First-principles data

orthorhombic dinickel silicide [#62], W_i migration, axes b < a < c by r²SCAN -> QTAIM charge of W in the ground-state configuration 0.58 e, m_W, lowest-energy state 0 μ_B, defect-induced volume change upon relaxation, lowest-energy state 25.1 Å³, d_min(W-Si) in the lowest-energy configuration 2.44 angstrom, d_min(W-Ni) in the lowest-energy configuration 2.62 angstrom
orthorhombic zirconium disilicide [#63], W diffusion by exchange with a vacancy, on Zr's site, paired with a vacancy of Zr, axes c < a < b by r²SCAN -> Bader charge on W at the saddle point 0.07 e, W magnetic moment at the saddle point 0 μ_B, V_rel (saddle point) 0.3 Å³, shortest W–Si separation in the transition-state geometry 2.38 angstrom